Computed values

Calculations on ordered Nb$_{3}$In$_{0.5}$Ga$_{0.5}$ (Pm$\bar{3}$, no. 200) with MACE-MPA-0 (machine-learned potential) yield an average volume per atom of 18 Å3/atom.